Ni3V2O8 in Cmce, Pt substituting for V, 1 in 4 by PBEsol+U -> net magnetic moment of the simulation cell (spin only) 11 Bohr magnetons, largest local spin magnetic moment μ_spin 1.665 Bohr magnetons
monoclinic Zn2Hg2S3Te in Pm, Br_Te (next to 3 Hg and 1 Zn), on 1 of 4 sublattice sites by HSE06 hybrid DFT -> calculated largest eigenvalue gap in the neighborhood of the Fermi level 0.806 eV, calculated occupied-unoccupied gap 0.000 eV
trigonal Zn3Mg5O8 in P3m1, neutral V_O (site 1 of 8), 48-atom host supercell by M06-SX -> calculated largest eigenvalue gap in the neighborhood of the Fermi level 2.697 eV, calculated occupied-unoccupied gap 2.697 eV
monoclinic Co6Fe5Mn in C2/m, Cu_Co (next to 6 Fe and 2 Mn), on 1 of 12 sublattice sites by GGA-PBEsol -> substitutional energy 0.69 eV
monoclinic Al3InP4 in Cm, (010) slab, film thickness 5.9 Å by mBEEF -> electron affinity (EA) 4.43 eV
Lu4Zr3TiO14 in R-3m by r2SCAN meta-GGA -> density ρ 7.528 g/cc, average nearest-neighbor distance ⟨dNN⟩ 2.081 Å, length of lattice vector a 7.292 Å, lattice constant c 17.89 Å, average distance from Ti to its 6 nearest neighbors 1.959 Å, average distance from Zr to its 6 nearest neighbors 2.076 Å
Sn7Ge9 in P1, neutral Sn-on-Ge antisite (site 8 of 9), 32-atom cell, Sn-rich by PET-OMat-S (machine-learned potential) -> E_f -0.01 eV
Pd3B2 in R-3c by r2SCAN meta-GGA -> elastic constant C33 218.5 GPa, elastic constant C44 106.0 GPa, Poisson's ratio (Hill) 0.358, isotropic aggregate VP 5.351 km/s, shear sound speed (polycrystalline) 2.514 km/s, Debye characteristic temperature from elastic data 368.9 K
triclinic Sc2BaSe4O12 in P-1, Bi_Se (site 2 of 2), on 1 of 8 sublattice sites by GGA-PBEsol -> net magnetic moment of the simulation cell (spin only) 1 Bohr magnetons, largest local spin magnetic moment μ_spin 0.226 Bohr magnetons
rhombohedral Al4CuNi2Co in R-3m, neutral V_Cu, 32-atom host supercell by GGA-PBEsol -> electronic density of states near the Fermi level (within about 0.4 eV) 0.381 states/eV per atom
monoclinic Hf3PTe3 in P21/m, (010) slab, film thickness 7.6 Å by GGA-PBEsol -> surface energy σ 1.07 J m-2
monoclinic Pd4TiHfO12 in C2/m by DFT-LDA (remark: doubtful: it includes the strain energy of another functional's geometry) -> heat of formation -1.59 eV atom⁻¹
tetragonal RhCs2Br5 in P4/mmm by GGA-PBEsol -> electronic density of states near the Fermi level (within about 0.4 eV) 0.959 states/eV per atom
tetragonal Ni2PdCo3 in P4/mmm, (110) slab, film thickness 3.5 Å by HSE06 hybrid DFT (remark: doubtful: the cells may be in different spin or electronic states, so their differences needn't come from the stated change) -> electronic density of states near the Fermi level (within about 0.2 eV) 0.228 states/eV per atom, largest local spin magnetic moment μ_spin 2.379 Bohr magnetons
tetragonal Bi2AlIn in I-42d, (110) slab, film thickness 9.3 Å by rev-vdW-DF2 (remark: doubtful: it includes the strain energy of another functional's geometry) -> surface energy σ 0.42 J m-2
tetragonal Fe2Sr2OSe2F2 in I4/mmm, (100) slab, film thickness 8.0 Å by r2SCAN meta-GGA -> calculated bandgap energy 0.00 eV
tetragonal Al5Ni4Ti in P4/mmm, (110) slab, film thickness 8.0 Å by GGA-PBEsol -> work function 4.61 eV
orthorhombic V3O7 in Pmmn, N_O (site 1 of 3), on 1 of 28 sublattice sites by revM11 -> net magnetic moment of the simulation cell (spin only) 3 Bohr magnetons, largest local spin magnetic moment μ_spin 1.023 Bohr magnetons
rhombohedral Ni3Co2 in R-3m by MEAM (force field) -> modulus of rigidity (Hill average) 93.40 GPa, E_VRH 244.8 GPa, elastic constant C11 349.2 GPa, elastic constant C12 144.3 GPa, elastic constant C13 145.0 GPa, elastic constant C33 369.3 GPa [measured: Co0.4Ni0.6 (alloy, Fm-3m): Young's modulus = 199.07 GPa (film, electrodeposited)]
Ba2Se3 in Cmc21, (010) surface, 4.4 Å film by HSE06 hybrid DFT -> electron affinity (EA) 2.44 eV
tetragonal Cd7Se6Te in I-4m2, Cl_Se (site 2 of 3), on 1 of 12 sublattice sites by GGA-PBEsol (remark: doubtful: the moment doesn't fit the electron count, so bands are partly filled on this k-mesh) -> net magnetic moment of the simulation cell (spin only) 0.554 Bohr magnetons, largest local spin magnetic moment μ_spin 0.025 Bohr magnetons
MgB4 in Pnma, (001) surface, 7.4 Å film by r2SCAN meta-GGA (remark: doubtful: the gap is so narrow that the bands may be crossed or inverted) -> calculated lowest direct band-gap energy E_dir 0.819 eV
monoclinic AlCu6Ag5 in Cm, neutral Ag_Cu (site 1 of 6), 36-atom host supercell by r2SCAN meta-GGA -> mean outward relaxation of the nearest neighbours around the defect 0.049 Å, largest displacement of a host atom 0.102 Å
orthorhombic Ge7C in Imm2, neutral C_Ge (site 2 of 7), 32-atom host supercell by HSE06 hybrid DFT -> calculated occupied-unoccupied gap 0.159 eV